First-principles data

Calculations on a surface Ge atom (bonded to 3 Ge, and to C of the adsorbate; 0.3 Å below the adsorbate-free surface's top heavy atom; Ge-Ge 2.47 to 2.57 Å, Ge-adsorbate C 1.99 Å) beside the adsorbed product of the step ZnEt* → Zn* + Et* (earlier: ZnEt2 dissociates at its bond to Et) on clean Ge(100)-p(2×2) with buckled dimers (coverage = 0.78/nm2) with r²SCAN ΔSCF on r²SCAN+rVV10 geometries (remark: its lab check passed, but had no case like this; a 3p hole stands in for the 3d one; the product may have lower forms) yield a Ge 3d5/2 core-level binding energy (CLBE, from the surface's pre-adsorption vacuum level, aligned to one measured peak) of 33.61 eV, a germanium 3d5/2 core-electron binding energy shift (ΔCEBE) from the same level in the substrate of -0.19 eV, an initial-state contribution to the Ge 3d5/2 core-level shift relative to the substrate peak of -0.32 eV and a ΔBE_final(Ge 3d5/2) vs. substrate peak of 0.13 eV.